First-principles data

Pt2PdNi5 (R3m) by PBEsol+DMFT => largest lasting magnetic moment of any d shell in the paramagnetic regime 0.539 Bohr magnetons, maximum equal-time d-shell moment 1.064 Bohr magnetons
ordered MgZr0.5Ti0.5O3 (P4mm) by PBEsol+DMFT => largest lasting magnetic moment of any d shell in the paramagnetic regime 0.053 Bohr magnetons, maximum equal-time d-shell moment 1.190 Bohr magnetons
CoNiAs (F-43m) by PBEsol+DMFT => largest lasting magnetic moment of any d shell in the paramagnetic regime 0.198 Bohr magnetons, maximum equal-time d-shell moment 1.427 Bohr magnetons
niobium dioxide (Pnma) by PBEsol+DMFT => largest lasting magnetic moment of any d shell in the paramagnetic regime 0.215 Bohr magnetons, maximum equal-time d-shell moment 1.433 Bohr magnetons, QP mass enhancement 1.195
TiPtGa (P63/mmc) by PBEsol+DMFT => largest lasting magnetic moment of any d shell in the paramagnetic regime 0.270 Bohr magnetons, maximum equal-time d-shell moment 1.609 Bohr magnetons, QP mass enhancement 1.223
Fe2Pd6Ag, (001) thin film, thickness t ≈ 8 Å (ordered-cell indices), Ni substitution at the outermost Fe sites by PBEsol+DMFT => largest lasting magnetic moment of any d shell in the paramagnetic regime 0.937 Bohr magnetons, maximum equal-time d-shell moment 1.049 Bohr magnetons
MoPt3Ni3 (P63/m) by PBEsol+DMFT => largest lasting magnetic moment of any d shell in the paramagnetic regime 0.141 Bohr magnetons, maximum equal-time d-shell moment 1.800 Bohr magnetons
YNiF5 (C2/c), (100) facet, thickness t = 8.1 Å by PBEsol+DMFT (remark: not the ground state) => largest lasting magnetic moment of any d shell in the paramagnetic regime 1.941 Bohr magnetons, maximum equal-time d-shell moment 1.956 Bohr magnetons
Heusler Co2MnGa (Fm-3m), nickel replacing cobalt (Ni(Co)), 1 in every 16 substituted by PBEsol+DMFT => largest lasting magnetic moment of any d shell in the paramagnetic regime 3.338 Bohr magnetons, maximum equal-time d-shell moment 3.539 Bohr magnetons
Rh6CrReAs8 (Cm) by PBEsol+DMFT => largest lasting magnetic moment of any d shell in the paramagnetic regime 1.596 Bohr magnetons, maximum equal-time d-shell moment 2.456 Bohr magnetons, QP mass enhancement 2.355
CoPTe (Pmn21), (100) facet, thickness t = 7.2 Å by PBEsol+DMFT => largest lasting magnetic moment of any d shell in the paramagnetic regime 0.275 Bohr magnetons, maximum equal-time d-shell moment 1.382 Bohr magnetons, QP mass enhancement 1.356
FePtNi2 (I4/mmm) by PBEsol+DMFT => largest lasting magnetic moment of any d shell in the paramagnetic regime 2.621 Bohr magnetons, maximum equal-time d-shell moment 2.825 Bohr magnetons
Ta5VCN5 (P3m1), neutral Ta vacancy (site 4 of 5), 48-atom cell by PBEsol+DMFT => largest lasting magnetic moment of any d shell in the paramagnetic regime 0.067 Bohr magnetons, maximum equal-time d-shell moment 1.696 Bohr magnetons
Pd5Ag (P4/mmm) by PBEsol+DMFT => largest lasting magnetic moment of any d shell in the paramagnetic regime 0.163 Bohr magnetons, maximum equal-time d-shell moment 0.744 Bohr magnetons, QP mass enhancement 1.272
Na3CrSiCO7 (P21/m) by PBEsol+DMFT => largest lasting magnetic moment of any d shell in the paramagnetic regime 2.945 Bohr magnetons, maximum equal-time d-shell moment 3.074 Bohr magnetons
Ni2AlP (P21/c) by PBEsol+DMFT => largest lasting magnetic moment of any d shell in the paramagnetic regime 0.016 Bohr magnetons, maximum equal-time d-shell moment 0.990 Bohr magnetons, QP mass enhancement 1.144
theta-TaN (P-6m2), Pd substituting for Ta, 25% Pd by PBEsol+DMFT => largest lasting magnetic moment of any d shell in the paramagnetic regime 0.022 Bohr magnetons, maximum equal-time d-shell moment 0.786 Bohr magnetons
AgTl2CrCl6 (C2/m), (010) facet, thickness t = 10.3 Å by PBEsol+DMFT => largest lasting magnetic moment of any d shell in the paramagnetic regime 3.055 Bohr magnetons, maximum equal-time d-shell moment 3.221 Bohr magnetons
Zr2TiSiO8 (Cmm2), antimony replacing titanium (Sb(Ti)), 1 in every 4 substituted by PBEsol+DMFT => largest lasting magnetic moment of any d shell in the paramagnetic regime 0.875 Bohr magnetons, maximum equal-time d-shell moment 1.351 Bohr magnetons
VPd5As (P4/mmm) by PBEsol+DMFT => largest lasting magnetic moment of any d shell in the paramagnetic regime 2.334 Bohr magnetons, maximum equal-time d-shell moment 2.742 Bohr magnetons
Mn2Ge (P-62m), (10-10) facet, thickness t = 11.1 Å by PBEsol+DMFT => largest lasting magnetic moment of any d shell in the paramagnetic regime 3.447 Bohr magnetons, maximum equal-time d-shell moment 3.608 Bohr magnetons
Cr5Ir4 (I4/mmm) by PBEsol+DMFT => largest lasting magnetic moment of any d shell in the paramagnetic regime 0.648 Bohr magnetons, maximum equal-time d-shell moment 2.151 Bohr magnetons, QP mass enhancement 1.480
Sr2TiTaO6 (Fm-3m), rubidium replacing strontium (Rb(Sr)), 1 in every 8 substituted by PBEsol+DMFT => largest lasting magnetic moment of any d shell in the paramagnetic regime 0.258 Bohr magnetons, maximum equal-time d-shell moment 1.273 Bohr magnetons
MgFeIr2 (P4/mmm), neutral iron-on-iridium antisite (Fe(Ir)), 32 atoms per supercell by PBEsol+DMFT => largest lasting magnetic moment of any d shell in the paramagnetic regime 1.881 Bohr magnetons, maximum equal-time d-shell moment 2.409 Bohr magnetons